First-principles data

We ran DFT-PBEsol on the La$_\text{Ti}$ defect in TiGaF$_{5}$ (space group C2/c) (1-in-4 replacement) and found that its substitution energy E$_{sub}$ is -2.63 eV.
We ran DFT-r2SCAN on the Ga$_\text{Si}$ defect in Y$_{3}$FeAl$_{3}$Si$_{2}$ (space group P-62m) (1-in-6 replacement) and found that its substitution energy E$_{sub}$ is 0.40 eV.
When the As$_\text{S}$ defect in Mg$_{2}$OS (space group Pmmn) (1-in-8 replacement) is calculated with r2SCAN+D3(BJ)-ATM, the substitution energy E$_{sub}$ is 3.58 eV.
When Y substituting for Bi in rhombohedral BiFeO3 (space group R3c) (1 in 8) is calculated with DFT-HSE06, the substitution energy E$_{sub}$ is -6.31 eV.
When the W$_\text{Zr}$ defect (next to 6 C) in Zr$_{8}$In$_{2}$C$_{3}$N$_{3}$ (space group P-3m1) (1-in-24 replacement) is calculated with DFT-HSE06, the substitution energy E$_{sub}$ is 2.18 eV.
We ran DFT-r2SCAN on the Mn$_\text{Ir}$ defect in Ir$_{2}$ZnAl (space group P4/mmm) (1-in-16 replacement) (remark: doubtful: it includes the strain energy of another functional's geometry) and found that its substitution energy E$_{sub}$ is 0.40 eV.
We ran SCAN+rVV10 on Ag substituting for Cu in SrCu4Sn (space group F-43m) (1 in 16) (remark: doubtful: it includes the strain energy of another functional's geometry) and found that its substitution energy E$_{sub}$ is -0.05 eV.
We ran SG4 on the Ti$_\text{Hf}$ defect (site 1 of 3) in Hf$_{5}$RuZn$_{4}$ (space group P4/mmm) (1-in-20 replacement) and found that its substitution energy E$_{sub}$ is 0.05 eV.
When the Ga$_\text{Sn}$ defect in SrCaPd$_{4}$Sn$_{2}$ (space group P-6m2) (1-in-8 replacement) is calculated with DFT-PBEsol, the substitution energy E$_{sub}$ is 0.19 eV.
We ran r2SCAN+rVV10 on the In$_\text{Au}$ defect in HfZr$_{2}$PtAu$_{2}$Al$_{3}$ (space group Amm2) (1-in-8 replacement) and found that its substitution energy E$_{sub}$ is 1.17 eV.
When Si substituting for As (site 1 of 6) in In2Ga5PAs6 (space group Cm) (1 in 18) is calculated with PET-MAD-S 1.6+D3(BJ) (machine-learned potential), the substitution energy E$_{sub}$ is 1.27 eV.
We ran DFT-r2SCAN on the O$_\text{S}$ defect (6-fold site) in BaHfS$_{3}$ (space group Cmmm) (1-in-18 replacement) and found that its substitution energy E$_{sub}$ is -2.56 eV.
When the Bi$_\text{Hf}$ defect (3-fold site) in Hf$_{8}$C$_{4}$N (space group R-3m) (1-in-16 replacement) is calculated with SevenNet-0 (machine-learned potential), the substitution energy E$_{sub}$ is 2.63 eV.
When the Al$_\text{Ga}$ defect (site 1 of 2) in BaGa$_{4}$O$_{7}$ (space group Pmn2$_{1}$) (1-in-16 replacement) is calculated with AM05 (remark: doubtful: it includes the strain energy of another functional's geometry), the substitution energy E$_{sub}$ is -2.63 eV.
When the Se$_\text{S}$ defect (site 4 of 5) in ordered GaTe$_{0.375}$S$_{0.625}$ (space group P1) (1-in-10 replacement) is calculated with rVV10, the substitution energy E$_{sub}$ is 0.27 eV.
When the W$_\text{Ta}$ defect in TaSi$_{2}$ (space group P3$_{1}$12) (1-in-9 replacement) is calculated with DFT-PBEsol, the substitution energy E$_{sub}$ is 0.62 eV.
We ran DFT-HSE06 on the W$_\text{Ti}$ defect (next to 4 Co, 1 Ir and 9 Ti) in Ti$_{4}$IrCo (space group P4/mmm) (1-in-16 replacement) (remark: doubtful) and found that its substitution energy E$_{sub}$ is 0.37 eV.
We ran r2SCAN+D3(BJ) on Ta substituting for V (site 2 of 3) in V3SnO8 (space group P2) (1 in 6) (remark: doubtful: it includes the strain energy of another functional's geometry) and found that its substitution energy E$_{sub}$ is -1.82 eV.
When Pt substituting for Au in Au3Cu (space group Pm-3m) (1 in 24) is calculated with OFR2 (remark: doubtful: it includes the strain energy of another functional's geometry), the substitution energy E$_{sub}$ is -0.23 eV.
When Bi substituting for S in KLiS (space group P63/mmc) (1 in 8) is calculated with DFT-HSE06 (remark: doubtful: it includes the strain energy of another functional's geometry), the substitution energy E$_{sub}$ is 3.84 eV.
We ran OFR2 on the Si$_\text{As}$ defect (site 1 of 2) in SrLaAs$_{2}$O$_{8}$ (space group I-4) (1-in-4 replacement) (remark: doubtful: it includes the strain energy of another functional's geometry) and found that its substitution energy E$_{sub}$ is -2.18 eV.
When P substituting for As in Sc5Co2As (space group Fmmm) (1 in 4) is calculated with DFT-HSE06, the substitution energy E$_{sub}$ is -0.02 eV.
When the Br$_\text{Se}$ defect (next to 4 Ca and 1 Sn) in Ca$_{2}$SnSe$_{4}$ (space group Pbam) (1-in-16 replacement) is calculated with DFT-PBEsol, the substitution energy E$_{sub}$ is -0.81 eV.
We ran DFT-PBEsol on the Sb$_\text{S}$ defect (site 1 of 2) in a sheet of TiS$_{2}$I$_{2}$ (1-in-12 replacement) and found that its substitution energy E$_{sub}$ is 1.59 eV.